Simulation summary

## Mn<sub>2</sub>PdCuN [P4/mmm, #123]
DFT (r2SCAN) results
mean Bader basin volume V<sub>Bader</sub> of Mn: 10.5 Å³
mean Bader basin volume V<sub>Bader</sub> of Pd: 19.9 Å³
mean Bader basin volume V<sub>Bader</sub> of Cu: 11.0 Å³
mean Bader basin volume V<sub>Bader</sub> of N: 9.3 Å³

## MnTi<sub>4</sub>S<sub>8</sub> [C2/m, #12]
DFT (r2SCAN) results
Mn 3d contribution to N(E<sub>F</sub>) in states per eV per Mn atom: 0.11
Ti 3d contribution to N(E<sub>F</sub>) in states per eV per Ti atom: 0.77
S 3p contribution to N(E<sub>F</sub>) in states per eV per S atom: 0.066

## Cu<sub>5</sub>P [Cmmm, #65]
DFT (r2SCAN) results
color coordinate L*: 77
a* coordinate in CIELAB color space: 6
CIELAB b* (+ yellow, − blue): 2
CIE 1976 a,b chroma: 6

## FeHfSbO<sub>6</sub> [P4<sub>2</sub>nm, #102]
r²SCAN+U shifted to the HSE06 gap results
direct-transition absorption onset at α = 1 × 10⁴ cm⁻¹: 3.87 eV
calculated absorption threshold measured from the band-gap energy: 0.45 eV
direct-transition absorption onset at α = 10 × 10⁴ cm⁻¹: 4.29 eV
absorption coefficient at 589 nm from direct transitions: 0.00 per μm
ideal solar conversion efficiency of a 0.5 micron thick PV cell without phonon-assisted absorption: 0.2 %

## RhPd8Cu2 [C2/m]
DFT (r2SCAN) results
rhodium site moment: 0.82 μB
copper site moment: 0.05 μB

## TlYbSe<sub>2</sub> [R-3m, #166]
r²SCAN+rVV10 results
ΔE<sub>f</sub>: -1.41 eV/atom

## Rb2Pb2TeO6 [C2/m]
DFT (r2SCAN) results
VB1–VB2 splitting: 0.92 eV

## SrAg<sub>4</sub>Al<sub>4</sub> [I4/m, #87]
DFT (r2SCAN) results
cell volume per atom: 21.0 Å3/atom

## Ba<sub>4</sub>IrAg<sub>2</sub> [C2/m, #12]
DFT (r2SCAN) results
shear elastic modulus: 10.8 GPa
Young's modulus E: 27.8 GPa
lateral contraction ratio ν: 0.28
density: 5.84 g/cc
hydrostatic bulk modulus: 20.3 GPa
universal anisotropy index (5G_V/G<sub>R</sub> + K<sub>V</sub>/K<sub>R</sub> − 6): 0.64

## CsKEu<sub>2</sub>Bi<sub>2</sub> [P4mm, #99]
r²SCAN+rVV10 results
minimum europium–bismuth bond distance d<sub>min</sub>: 3.31 Å
minimum potassium–bismuth bond distance d<sub>min</sub>: 3.70 Å
minimum cesium–bismuth bond distance d<sub>min</sub>: 3.76 Å

## Nb3Co4Ga2 [P-3m1]
DFT (r2SCAN) results
calculated band-gap energy: 0.00 eV

## Th<sub>3</sub>Sb<sub>2</sub>N<sub>2</sub> [C2/m, #12]
DFT (r2SCAN) results
⟨q<sub>Bader</sub>⟩(Th): 2.15 e
⟨q<sub>Bader</sub>⟩(Sb): -1.46 e
⟨q<sub>Bader</sub>⟩(N): -1.76 e

## Ca6As3O2 [I4/mmm]
DFT (r2SCAN) results
color coordinate L*: 47
a* coordinate in CIELAB color space: -5
CIELAB b* (+ yellow, − blue): -9
CIE 1976 a,b chroma: 10

## Mg<sub>30</sub>CdZnO<sub>32</sub> [P4/mmm, #123]
DFT (r2SCAN) results
ΔE<sub>f</sub>: -2.86 eV/atom

## Ti<sub>2</sub>NbFe [P4/mmm, #123]
DFT (r2SCAN) results
elastic stiffness C11: 235 GPa
elastic stiffness C12: 80.7 GPa
elastic stiffness C13: 101 GPa
elastic stiffness C33: 197 GPa
elastic stiffness C44: 67.2 GPa
elastic stiffness C66: 26.2 GPa

## La2Ru2Sn [C2/c]
DFT (r2SCAN) results
elastic stiffness C44: 26.0 GPa
elastic stiffness C55: 25.3 GPa
elastic stiffness C66: 40.8 GPa
elastic stiffness C15: -9.4 GPa
elastic stiffness C25: 1.7 GPa
elastic stiffness C35: -10.0 GPa